First-principles data

[SCAN] K2WCl6 (Fm-3m): average DOS within approximately ±0.2 eV of the Fermi level = 0.963 states/eV per atom
[PBE] MoWTe4, sheet: ionisation energy = 4.78 eV
[MACE-MPA-0 (machine-learned potential)] Ga2MgP2 (R-3m, rhombohedral), at the lattice parameters of MgGa2As2: lowest zone-center optical phonon frequency (negative if imaginary) = 68.47 cm^-1
[vdW-DF-cx] NbN (Fm-3m), on the lattice of ZrN (remark: without LO-TO splitting): top zone-centre optical mode = 243 cm^-1
[SevenNet-0 (machine-learned potential)] ScInSi2O7 (C2, monoclinic): K_0 = 150 GPa
[optB86b-vdW] N-phase NbNaO3, under uniaxial strain of +0.75% in the [0001] direction: electron band mass = 1.08 m₀
[PBEsol] ordered In0.5Al0.5As0.5Sb0.5 (P3m1, trigonal), at the lattice parameters of InAlPSb: arithmetic mean of the Voigt and Reuss shear moduli = 25.89 GPa, Hill Young's modulus E_H = 69.02 GPa, elastic stiffness c11 = 107.2 GPa, elastic stiffness c12 = 54.02 GPa, elastic stiffness c13 = 41.81 GPa, elastic stiffness c33 = 129.6 GPa
[LAK] cubic HfSrO3: mean atomic volume = 14.1 Å³/atom
[EAM (force field)] CsCl-type AlNi, biaxial ε_∥ = -1.6%, (110) plane: strain energy per atom = 6.286 meV/atom, average of the two in-plane principal stresses (tension taken as positive) = -5.774 GPa
[r2SCAN] HfPbLa2O6 (P4/mmm, tetragonal) (remark: doubtful): mean distance to the closest neighbouring atom = 2.254 Å, c lattice constant = 8.598 Å, mean Hf-site bond distance (CN = 6) = 2.074 Å
[revTPSS] Tl2CdSe2O6 (R-3m): mean atomic volume = 17.1 Å³/atom
[optB88-vdW] VW3GeSi7 (Cm, monoclinic): average DOS within approximately ±0.4 eV of the Fermi level = 0.252 states/eV per atom
[LDA] ordered CuIn0.5Al0.5O2 (C2/m, monoclinic): electron band mass = 0.53 m₀
[PBEsol] CaPdO2 (P4/mmm): enthalpy of formation = -1.67 eV per atom
[r2SCAN] Cd3SeTe2 (Imm2, orthorhombic), biaxial ε_∥ = -1.5%, (010) plane: electron band mass = 0.09 m₀
[PBEsol] MgCd2S3 (I-4m2, tetragonal): calculated E_g^dir = 1.641 eV
[PBE] ordered Ge0.5Si2.5N4 (Pm, monoclinic), under uniaxial strain of -0.8% in the [100] direction: mean atomic volume = 10.9 Å³/atom
[PBEsol] ZnGaInO4 (R3m, rhombohedral), biaxial ε_∥ = +1%, (0001) plane: mean atomic volume = 11.8 Å³/atom
[PBEsol] NbMo2CN2 (Pm, monoclinic), biaxial ε_∥ = -1.2%, (001) plane: mean atomic volume = 10.8 Å³/atom
[LDA] NiAs-type MgSe (P63/mmc): calculated E_g^dir = 2.238 eV; vs measured: MgSe (zinc blende, F-43m): band gap 4.05 eV (300 K)
[PBEsol] PbFCl-type ZrOS, under uniaxial strain of -3% in the [110] direction: lowest zone-center optical phonon frequency (negative if imaginary) = 168.6 cm^-1
[r2SCAN] TaNbAsP (Imm2), +0.75% biaxial strain in the (001) plane: average Fermi velocity = 3.606 10⁵ m/s, strain energy per atom = 2.009 meV/atom, average of the two in-plane principal stresses (tension taken as positive) = 2.687 GPa
[PBE] ordered Mg0.2Cd0.8S (I-4m2, tetragonal), at the lattice parameters of MgCd4Se5: calculated bandgap = 1.25 eV
[PBE] ordered Hf0.5Zr0.5Si2 (F222, orthorhombic): crystallographic density D_x = 6.443 g cm⁻³, mean distance to the closest neighbouring atom = 2.654 Å, length of lattice vector a = 5.080 Å, cell parameter along the b axis = 8.644 Å, c lattice constant = 8.970 Å, mean Zr-site bond distance (CN = 10) = 2.828 Å